Calculated properties

When ScNi7 [Fm-3m] is calculated with r²SCAN (remark: metallic, and in good metals electrons carry most of the heat), the bulk modulus divided by modulus of rigidity is 2.27, the longitudinal sound velocity is 5.87 km/s, the shear-wave speed c_s is 3.09 km/s, the Debye velocity is 3.46 km/s, the Debye characteristic temperature is 457 K and the κ_ph,min is 1.3 W/m-K.

We ran r²SCAN on H5 Li4 Tc1 [I4/m] and found that its bulk modulus divided by modulus of rigidity is 1.42, its longitudinal sound velocity is 6.19 km/s, its shear-wave speed c_s is 3.73 km/s, its Debye velocity is 4.13 km/s, its Debye characteristic temperature is 613 K and its κ_ph,min is 1.9 W/m-K.

When Ba1 Mn1 Te3 Zn1 [Cmcm] is calculated with r2SCAN+rVV10, the bulk modulus divided by modulus of rigidity is 1.99, the longitudinal sound velocity is 3.21 km/s, the shear-wave speed c_s is 1.76 km/s, the Debye velocity is 1.96 km/s, the Debye characteristic temperature is 188 K and the κ_ph,min is 0.39 W/m-K.

We ran r²SCAN on Y5Ir2Sb [I4/mcm] (remark: metallic, and in good metals electrons carry most of the heat) and found that its bulk modulus divided by modulus of rigidity is 2.82, its longitudinal sound velocity is 3.62 km/s, its shear-wave speed c_s is 1.77 km/s, its Debye velocity is 1.99 km/s, its Debye characteristic temperature is 202 K and its κ_ph,min is 0.46 W/m-K.

We ran r²SCAN on Al2 La3 Si2 [Immm] (remark: metallic, and in good metals electrons carry most of the heat) and found that its bulk modulus divided by modulus of rigidity is 1.45, its longitudinal sound velocity is 5.20 km/s, its shear-wave speed c_s is 3.12 km/s, its Debye velocity is 3.45 km/s, its Debye characteristic temperature is 347 K and its κ_ph,min is 0.73 W/m-K.

We ran r²SCAN on ordered Zr0.5Ti0.5O2 [P1] and found that its bulk modulus divided by modulus of rigidity is 2.41, its longitudinal sound velocity is 7.63 km/s, its shear-wave speed c_s is 3.94 km/s, its Debye velocity is 4.42 km/s, its Debye characteristic temperature is 592 K and its κ_ph,min is 1.7 W/m-K.

We ran r²SCAN on D019 Mn3Ga [P63/mmc] (remark: metallic, and in good metals electrons carry most of the heat) and found that its bulk modulus divided by modulus of rigidity is 1.39, its longitudinal sound velocity is 5.00 km/s, its shear-wave speed c_s is 3.03 km/s, its Debye velocity is 3.35 km/s, its Debye characteristic temperature is 409 K and its κ_ph,min is 1.0 W/m-K.

We ran r²SCAN on Ga1 Nb1 Ni1 [F-43m] and found that its bulk modulus divided by modulus of rigidity is 1.84, its longitudinal sound velocity is 6.11 km/s, its shear-wave speed c_s is 3.43 km/s, its Debye velocity is 3.82 km/s, its Debye characteristic temperature is 455 K and its κ_ph,min is 1.2 W/m-K.

When quadruple perovskite CaCu3Mn4O12 is calculated with r2SCAN+U, the bulk modulus divided by modulus of rigidity is 1.67, the longitudinal sound velocity is 8.33 km/s, the shear-wave speed c_s is 4.81 km/s, the Debye velocity is 5.34 km/s, the Debye characteristic temperature is 755 K and the κ_ph,min is 2.3 W/m-K.

When Co1 Fe2 N1 Rh1 [P4/mmm] is calculated with r²SCAN (remark: metallic, and in good metals electrons carry most of the heat), the bulk modulus divided by modulus of rigidity is 2.23, the longitudinal sound velocity is 6.38 km/s, the shear-wave speed c_s is 3.38 km/s, the Debye velocity is 3.78 km/s, the Debye characteristic temperature is 504 K and the κ_ph,min is 1.5 W/m-K.

When Cu2 Pu1 Si2 [I4/mmm] is calculated with r²SCAN (remark: metallic, and in good metals electrons carry most of the heat), the bulk modulus divided by modulus of rigidity is 1.46, the longitudinal sound velocity is 5.06 km/s, the shear-wave speed c_s is 3.03 km/s, the Debye velocity is 3.35 km/s, the Debye characteristic temperature is 397 K and the κ_ph,min is 0.98 W/m-K.

We ran r²SCAN on Sc3MgN [P21/m] (remark: metallic, and in good metals electrons carry most of the heat) and found that its bulk modulus divided by modulus of rigidity is 1.68, its longitudinal sound velocity is 6.58 km/s, its shear-wave speed c_s is 3.79 km/s, its Debye velocity is 4.21 km/s, its Debye characteristic temperature is 469 K and its κ_ph,min is 1.1 W/m-K.

When Ca8ZnAl2 [C2/m] is calculated with r²SCAN, the bulk modulus divided by modulus of rigidity is 1.54, the longitudinal sound velocity is 4.84 km/s, the shear-wave speed c_s is 2.86 km/s, the Debye velocity is 3.17 km/s, the Debye characteristic temperature is 297 K and the κ_ph,min is 0.58 W/m-K.

When pyrochlore Bi2Sn2O7 [Fd-3m] is calculated with r²SCAN, the bulk modulus divided by modulus of rigidity is 2.20, the longitudinal sound velocity is 5.76 km/s, the shear-wave speed c_s is 3.06 km/s, the Debye velocity is 3.42 km/s, the Debye characteristic temperature is 427 K and the κ_ph,min is 1.2 W/m-K.

When As4 Rh7 Y3 [C2/m] is calculated with r²SCAN (remark: metallic, and in good metals electrons carry most of the heat), the bulk modulus divided by modulus of rigidity is 2.22, the longitudinal sound velocity is 5.36 km/s, the shear-wave speed c_s is 2.84 km/s, the Debye velocity is 3.18 km/s, the Debye characteristic temperature is 369 K and the κ_ph,min is 0.94 W/m-K.

When Cr1 Ni5 [Cmmm] is calculated with r²SCAN (remark: metallic, and in good metals electrons carry most of the heat), the bulk modulus divided by modulus of rigidity is 1.90, the longitudinal sound velocity is 6.15 km/s, the shear-wave speed c_s is 3.42 km/s, the Debye velocity is 3.81 km/s, the Debye characteristic temperature is 513 K and the κ_ph,min is 1.5 W/m-K.

When Fe1 Ga1 Mn1 Ru1 [Cm] is calculated with r²SCAN (remark: metallic, and in good metals electrons carry most of the heat), the bulk modulus divided by modulus of rigidity is 2.77, the longitudinal sound velocity is 5.21 km/s, the shear-wave speed c_s is 2.57 km/s, the Debye velocity is 2.89 km/s, the Debye characteristic temperature is 364 K and the κ_ph,min is 1.0 W/m-K.

We ran r2SCAN+rVV10 on BaRhBi [C2/m] (remark: metallic, and in good metals electrons carry most of the heat) and found that its bulk modulus divided by modulus of rigidity is 2.23, its longitudinal sound velocity is 2.85 km/s, its shear-wave speed c_s is 1.51 km/s, its Debye velocity is 1.69 km/s, its Debye characteristic temperature is 163 K and its κ_ph,min is 0.34 W/m-K.

We ran r²SCAN on Ir1 La4 Sn2 [C2/m] (remark: metallic, and in good metals electrons carry most of the heat) and found that its bulk modulus divided by modulus of rigidity is 2.30, its longitudinal sound velocity is 3.41 km/s, its shear-wave speed c_s is 1.79 km/s, its Debye velocity is 2.00 km/s, its Debye characteristic temperature is 189 K and its κ_ph,min is 0.39 W/m-K.

We ran r²SCAN on Co5 Mn1 Ti6 [Immm] (remark: metallic, and in good metals electrons carry most of the heat) and found that its bulk modulus divided by modulus of rigidity is 1.81, its longitudinal sound velocity is 6.48 km/s, its shear-wave speed c_s is 3.65 km/s, its Debye velocity is 4.06 km/s, its Debye characteristic temperature is 511 K and its κ_ph,min is 1.4 W/m-K.

When palmierite (lead potassium sulfate) is calculated with r²SCAN, the bulk modulus divided by modulus of rigidity is 2.11, the longitudinal sound velocity is 4.23 km/s, the shear-wave speed c_s is 2.28 km/s, the Debye velocity is 2.54 km/s, the Debye characteristic temperature is 314 K and the κ_ph,min is 0.84 W/m-K.

We ran r²SCAN on La2 Mo1 O6 [P21/c] and found that its bulk modulus divided by modulus of rigidity is 2.11, its longitudinal sound velocity is 4.66 km/s, its shear-wave speed c_s is 2.51 km/s, its Debye velocity is 2.80 km/s, its Debye characteristic temperature is 338 K and its κ_ph,min is 0.89 W/m-K.

When pyrite-type ruthenium diselenide is calculated with r²SCAN, the bulk modulus divided by modulus of rigidity is 1.44, the longitudinal sound velocity is 5.96 km/s, the shear-wave speed c_s is 3.58 km/s, the Debye velocity is 3.96 km/s, the Debye characteristic temperature is 452 K and the κ_ph,min is 1.1 W/m-K.

We ran r2SCAN+rVV10 on Ba2 Bi1 Mg1 S5 [Cmc21] (remark: metallic, and in good metals electrons carry most of the heat) and found that its bulk modulus divided by modulus of rigidity is 2.32, its longitudinal sound velocity is 3.88 km/s, its shear-wave speed c_s is 2.03 km/s, its Debye velocity is 2.27 km/s, its Debye characteristic temperature is 227 K and its κ_ph,min is 0.50 W/m-K.